DFT results

Calculations on a (110) film of Si2N2O (about 14 Å thick, with P for the outermost N) with HSE06@PBE yield a calculated energy gap of 2.92 eV.
With DFT (r2SCAN), we obtain for TiNbO₄ (Cm, monoclinic) a volumetric mass density of 4.466 g/cm^3, a mean nearest-neighbor separation of 1.909 Å, a cell length a of 12.03 Å, a lattice constant b of 3.967 Å, a c lattice constant of 6.635 Å and a lattice angle β of the conventional cell of 106.0 degrees.
With rev-vdW-DF2, we obtain for a two-dimensional structure of molybdenum dibromide dioxide (Cc, monoclinic) (2 layers thick) an IP of 7.00 eV.
Calculations on a Zr-for-Ti substitution in TiCo₂NiSi₅ (Imm2, orthorhombic) (1 out of 4) with DFT (r2SCAN) yield a density of electronic states g(E) within roughly 0.4 eV on either side of the Fermi level of 0.361 states/eV per atom.
With DFT (r2SCAN), we obtain for a neutral O self-interstitial in YScTa₂O₈ (P2, monoclinic) (24-atom simulation cell) a maximum atomic displacement in the host lattice of 0.947 Å.
With HSE06@PBE, we obtain for the (11-20) surface of Ga2CS (R3m) (7.0 Å film) an IP of 5.73 eV.
With DFT (PBE), we obtain for the (1 0 0) face of TaNbO₅ (Pmn2₁, orthorhombic) (t_film = 7.7 Å) an IP of 6.51 eV.
Calculations on the (0001) face of corundum vanadium sesquioxide (t_film = 9.5 Å) with DFT (PBEsol) yield a density of electronic states g(E) within roughly 0.2 eV on either side of the Fermi level of 0.601 states/eV per atom, a DOS spin polarization near EF of 30.82 % and a largest local magnetic moment (spin contribution) of 1.723 μ_B.
With DFT (PBE), we obtain for the (10-10) surface of TaSiC2 (P63mc) (8.4 Å film) a work function Φ of 4.03 eV.
Calculations on the (1 0 0) face of InGaSb₂ (Pmn2₁, orthorhombic) (t_film = 8.8 Å) with DFT-LDA yield a mean nearest-neighbor separation of 2.654 Å, a film thickness measured between the outermost atomic centers of 7.396 Å and a closest atom–atom distance of 2.586 Å.
Calculations on the (0 0 1) face of alpha-cristobalite germanium dioxide (t_film = 9.1 Å) with revPBE+D3 (remark: doubtful: it includes the strain energy of another functional's geometry) yield a surface energy per unit area of 1.40 J m⁻².
Calculations on a two-dimensional structure of PbSnI₄ (P2/m, monoclinic) (2 layers thick) with PBE+D3(BJ) yield a calculated energy gap of 2.11 eV.
With DFT-LDA, we obtain for the (112̄0) face of PdTeSe (P3m1, trigonal) (t_film = 9.8 Å) (remark: doubtful: it includes the strain energy of another functional's geometry) a surface energy per unit area of 0.77 J m⁻².
With DFT (r2SCAN), we obtain for the (101̄0) face of PbZnSSe (P6₃mc, hexagonal) (t_film = 3.4 Å) a calculated energy gap of 1.76 eV.
Calculations on the (0 1 0) face of TiAl₂N₃ (Pmmn, orthorhombic) (t_film = 8.2 Å) with DFT (PBEsol) yield a mean nearest-neighbor separation of 2.003 Å, a film thickness measured between the outermost atomic centers of 6.301 Å and a closest atom–atom distance of 1.931 Å.
With DFT (PBE), we obtain for Ca2AsBr (P3m1) (remark: doubtful) an effective mass of electrons of 0.74 mₑ.
Calculations on a neutral Ge monovacancy in stannite copper cadmium germanium selenide (I4̄2m, tetragonal) (32-atom cell, μi = μi(pure element)) with DFT (PBE) yield a formation enthalpy of 2.48 eV.
Calculations on a slab cut parallel to the (100) plane of silica (thickness ≈ 13 Å, Se substituted for the outermost O) with PBEsol+D3(BJ) yield a work function Φ of 3.62 eV.
Calculations on YLuSiGeO7 (P1) with DFT (r2SCAN) yield a formation energy of -3.19 eV per atom.
With DFT (r2SCAN), we obtain for the (112̄0) face of MgZr (R3̄m, rhombohedral) (t_film = 6.1 Å) a surface energy per unit area of 1.43 J m⁻².
Calculations on the (112̄0) face of MgZnO₂ (R3̄m, rhombohedral) (t_film = 6.0 Å) with PW91 yield an electron affinity of 3.53 eV.
With DFT (PBE), we obtain for the (010) surface of Mg3Cu5 (Amm2) (6.0 Å film) a work function Φ of 3.98 eV.
With DFT (r2SCAN), we obtain for a vanadium-for-Ti substitution (site 1 of 2) in HfZrTi₂N₄ (I4̄m2, tetragonal) (1 out of 8) (remark: doubtful: it includes the strain energy of another functional's geometry) a substitutional energy of 1.27 eV.
With LAK, we obtain for Hf₂ZrC₂N (C2/m, monoclinic) a density of electronic states g(E) within roughly 0.4 eV on either side of the Fermi level of 0.185 states/eV per atom.
With GFN1-xTB (tight binding), we obtain for Al₂PAs (Pmn2₁, orthorhombic) a V/N of 21.5 A^3/atom.
Calculations on a two-dimensional structure of Sn₂SSe (Amm2, orthorhombic) (3 layers thick) with DFT-LDA (remark: doubtful) yield an electron affinity of 3.96 eV.
Calculations on the (0 1 0) face of HfTi₃N₂ (Amm2, orthorhombic) (t_film = 13.9 Å) with DFT (PBE) (remark: doubtful: it includes the strain energy of another functional's geometry) yield a surface energy per unit area of 2.16 J m⁻².
With revPBE, we obtain for a Se-for-Cl substitution in a sheet of vanadium(III) oxychloride (25% Se doping) (remark: doubtful) a work function Φ of 5.23 eV.
With DFT-LDA, we obtain for the (0 0 1) face of scheelite zirconium germanate (t_film = 10.5 Å) an IP of 7.86 eV.
Calculations on the (110) surface of Ti2CuAl (Pmmm) (4.6 Å film) with WC yield a density of electronic states g(E) within roughly 0.2 eV on either side of the Fermi level of 1.354 states/eV per atom.
Calculations on a two-dimensional structure of diphosphorus triselenide (P2₁/c, monoclinic) (1 monolayer) with PBE+D4 yield an electron affinity of 3.63 eV.
With HSE06@PBE, we obtain for the (0 1 0) face of InGa₂P₃ (Imm2, orthorhombic) (t_film = 5.9 Å) an IP of 5.76 eV.